| crystal | space group | system | method | remark | result | experimental value |
|---|---|---|---|---|---|---|
| Hf3FeCo2 | P-3m1 | +2.25% shear strain between [11-20] and [1-100] | MACE-MPA-0 (machine-learned potential) | - | ΔE vs. the undeformed cell 1.549 meV per atom; tangential stress 1.416 GPa | - |
| Al3Co4 | I4/mmm, #139 | - | HLE17 | - | magnetic moment 0.70 Bohr magnetons per atom | - |
| FeRbO6I | P312, #149 | - | HSE06 | doubtful: two programs disagree under PBEsol | lattice constant a 5.005 angstrom | - |
| FeAcO6Br | P312, #149 | - | r2SCAN | doubtful: the run may have ended in a false, metastable or unconverged electronic or spin state | magnetic moment 0.35 Bohr magnetons per atom | - |
| Bi2Sn2InTl | Pm, #6 | - | r2SCAN | doubtful | average DOS within approximately ±0.4 eV of the Fermi level 0.457 states/eV per atom | - |
| MgZn4O5 | Immm | +1% biaxial strain in the (001) plane | HSE06 | - | theoretical E_g 3.00 eV | Zn0.8Mg0.2O (alloy, wurtzite, P63mc): optical gap 3.75 eV (film, 300 K, nominal composition, Mg fraction 0.1725 by EDX, Tauc plot of absorption) |
| TiSi2O6 | C2, #5 | uniaxial strain ∥ [010]: +3.6% | MACE-MPA-0 (machine-learned potential) | - | atomic volume 15.7 Å³/atom | - |
| Ga3InP2Sb2 | Cmm2, #35 | - | MACE-MPA-0 (machine-learned potential) | - | bulk modulus 57 GPa | - |
| Ga4AlAs5 | I-4 | - | GW (G0W0 from PBE) | - | theoretical minimum direct band gap 1.560 eV | Al0.2Ga0.8As (alloy, F-43m): band gap 1.76 eV (film, low temperature, -400 mV bias, photocurrent onset) |
| V2Se3SH2 | R3m, #160 | - | r²SCAN+D3(BJ) | - | electron effective mass 0.89 m₀ | - |
| CaIrO3-type Al2O3 | Cmcm, #63 | pressure: 1.5 GPa | PBEsol | - | hole effective mass (harmonic mean over directions) 1.020 m₀ | - |
| MnCa2S3 | C2/m, #12 | pressure: 6 GPa | PBEsol | doubtful | hole effective mass (harmonic mean over directions) 0.905 m₀ | - |
| Ni2SrSiGe | I4mm, #107 | - | TM | - | average DOS within approximately ±0.2 eV of the Fermi level 0.638 states/eV per atom | - |
| SnCa3F2 | Cmcm, #63 | pressure: 2 GPa | SG4 | doubtful | electron effective mass 0.45 m₀ | - |
| MgMn2Hg2Te5 | Cm | - | PET-OMat-S (machine-learned potential) | - | Voigt–Reuss–Hill shear modulus 11.92 GPa; VRH Young's modulus 32.17 GPa; Poisson's ratio (Voigt–Reuss–Hill average) 0.349; longitudinal sound velocity v_l (polycrystalline) 3.005 km s⁻¹; isotropic aggregate V_S 1.446 km s⁻¹; elastic Debye temperature θ_D 149.2 K | - |
| Ti3Re8Al | P3m1 | - | MACE-MPA-0 (machine-learned potential) | - | bulk modulus 281 GPa | - |
| SnIn2Se | Pmn2_1, #31 | - | AM05 | - | average DOS within approximately ±0.2 eV of the Fermi level 0.116 states/eV per atom | - |
| GaZnCu2Y4 | R-3m, #166 | - | PBEsol | - | bulk modulus 73 GPa | - |
| NbVO5 | P4/nmm, #129 | - | TASK | - | energy at which optical absorption first reaches 10 per micrometre 3.462 eV; optical reflectance for 589 nm light 15.48 %; refractive index at 589 nm 2.297; imaginary part of the refractive index at 589 nm 0.000; refractive index at 193 nm 2.134; imaginary part of the refractive index at 193 nm 1.277 | - |
| In2Ir2Ca | P2_1/m, #11 | - | LDA | doubtful: it includes the strain energy of another functional's geometry | relative total energy (Fmmm phase taken as zero) 40.48 meV per atom | - |
| Sn2HfSe6 | C2/m, #12 | - | r2SCAN | doubtful | hole effective mass (harmonic mean over directions) 0.561 m₀ | - |
| C5FeO5 | C2/c, #15 | pressure: 4 GPa | r²SCAN+rVV10 | - | theoretical minimum direct band gap 3.716 eV | - |
| NbV5 | Cmmm | - | HSE12s | doubtful: it relaxed to a cell whose proportions differ from the given one's by over 8% | atomic volume 13.9 Å³/atom | - |
| HfMnSe4 | C2/m | - | HSE06 | doubtful: it includes the strain energy of another functional's geometry | formation energy per atom -0.97 eV atom⁻¹ | - |
| In2AuAg2Co | P3m1, #156 | at the lattice parameters of CoAg2CuIn2 | MS-PBEl | - | average DOS within approximately ±0.2 eV of the Fermi level 0.281 states/eV per atom; near-E_F spin polarization -17.66 %; maximum site-projected spin moment 1.813 μB | - |
| Pb2ZnBeAs4 | I-42m, #121 | - | HSE06 | - | theoretical E_g 0.00 eV | - |
| Ge6Se5Te | C2/m, #12 | pressure: 8 GPa | BEEF-vdW | - | atomic volume 21.4 Å³/atom | - |
| Cs2Ge2Se5 | P21/c | - | PBEsol+D3 | - | theoretical E_g 1.96 eV | - |
| CsCl-type CsBr | Pm-3m | -1.6% biaxial strain in the (110) plane | TPSS | - | electron effective mass 0.32 m₀ | - |
| GaInZnSe3Te | P1, #1 | P1 ordering, 100% unlike pairs | r2SCAN | - | atomic volume 27.8 Å³/atom | - |
| ZnPdLa2O6 | R-3, #148 | - | ωB97X | - | theoretical minimum direct band gap 8.142 eV | - |
| AlZnCu4 | C2/m, #12 | - | PBEsol | without LO-TO splitting | top zone-centre optical mode 317 cm⁻¹ | - |